Calculated properties

the aqueous cleavage of the Si-Si bond of Si(SiH3)(PH2)(OH)-SiH3 (a cluster model of silicon with phosphorus) by OH⁻, 3 further explicit waters, etchant at 1 mol/L, associative path / DLPNO-CCSD(T)/CBS//B3LYP-D4 plus ωB97M-V/SMD solvation (remark: this method missed its lab check) / free energy of the product complex with respect to the isolated reactants at 25 °C -103.3 kJ/mol
H3O⁺-assisted cleavage of the Ge–O bond by HF in water for the Ge(OH)3-OGeH3 cluster model of GeO2, associative route in 1 M pre-associated etchant with 3 extra explicit solvent waters / LC-ωPBE-D3(BJ)/SMD//B3LYP-D4 (remark: this method missed its lab check) / free energy of the product complex with respect to the isolated reactants at 25 °C 15.3 kJ/mol
Si(NHSiH3)3-NH2 + N(CH3)4⁺/OH⁻ reaction in water (Si–N cleavage, silicon nitride cluster model), associative route in 1 M pre-associated etchant with 3 extra explicit solvent waters / ωB97M-V/C-PCM//B3LYP-D4 (remark: this method missed its lab check) / free energy of the product complex with respect to the isolated reactants at 25 °C -58.8 kJ/mol
Ge-Ge bond cleavage in Ge(OH)3-GeH3 (a cluster model of germanium) by OH⁻ in aqueous solution, 3 additional explicit water molecules, 1 M etchant, associative mechanism / ωB97M-V/SMD//B3LYP-D4 (remark: this method missed its lab check) / free energy of the product complex with respect to the isolated reactants at 25 °C -2.6 kJ/mol
Zn-O bond-breaking step in the etching of In, Ga, Zn or Sn oxide (e.g. IGZO or ITO, modeled by the Zn(OH)(H2O)2-OSn(OH)3 cluster) by aqueous HF2⁻, plus 3 explicit H2O, etchant conc. 1 M, route beginning with attachment of the incoming group to the metal / LC-ωPBE-D3(BJ)/SMD//B3LYP-D4 (remark: this method missed its lab check; includes the metal's uptake of water; the metal may hold too few waters; forms with a further bridge, which can be much lower, were left out) / free energy of the product complex with respect to the isolated reactants at 25 °C -89.0 kJ/mol
the aqueous cleavage of the Si-Ge bond of Si(GeH3)(OH)2-GeH3 (a cluster model of SiGe) by two HF, 3 further explicit waters, etchant at 1 mol/L, its parts already together, associative path / r2SCAN-D4/SMD//B3LYP-D4 (remark: this method missed its lab check) / free energy of the product complex with respect to the isolated reactants at 25 °C -90.8 kJ/mol
Al–N bond cleavage in Al(OH)2(H2O)-NHAl(OH)2(H2O) (a cluster model of AlN) by HF2⁻ in aqueous solution, plus 3 explicit H2O, etchant conc. 1 M, route beginning with attachment of the incoming group to the metal / r2SCAN-D4/SMD//B3LYP-D4 (remark: this method missed its lab check; includes the metal's uptake of water; the metal may hold too few waters; forms with a further bridge, which can be much lower, were left out) / free energy of the product complex with respect to the isolated reactants at 25 °C -108.6 kJ/mol
aqueous cleavage of the Si-O bond of Si(OH)3-OCH3 (a cluster model of deposited SiO2) by water, +3 explicit H2O, pure H2O, associative / DLPNO-CCSD(T)/CBS//B3LYP-D4 plus ωB97M-V/SMD solvation (remark: this method missed its lab check) / free energy of the product complex with respect to the isolated reactants at 25 °C 10.6 kJ/mol